DFT results

Within r2SCAN+rVV10, the etch step (*O)SiF3 + MeOH(g) → *OH + SiF3(OCH3)(g) (MeOH breaking the last Si-O back bond; once the site has reacted with 2 HF) on (101)-oriented α-cristobalite SiO2 with 4.9 single surface silanol groups per square nanometer (in-plane cell area of 1.63 nm²) (remark: this method missed its lab check on barriers; a higher saddle may lie on the way; the saddle covers only a later part of the step) is found to have an activation barrier (from the adsorbed state) of 1.17 eV and a transition-state energy (relative to the separated reactants) of 0.40 eV.

The etch step (*Si)SiH2(OH) + H2O(g) → *SiH + SiH2(OH)2(g) (H2O breaking the last Si-Si back bond) on Si(111) with a monolayer of H (one on each outermost Si atom) (in-plane cell area of 1.15 nm²) was studied in HSE06-D3(BJ)//r2SCAN+rVV10 with a CCSD(T) cluster correction (remark: r2SCAN+rVV10 missed its lab check on barriers), where its activation barrier (from the adsorbed state) equals 1.51 eV, its transition-state energy (relative to the separated reactants) equals 1.18 eV and its reverse barrier (from the adsorbed products) equals 2.16 eV.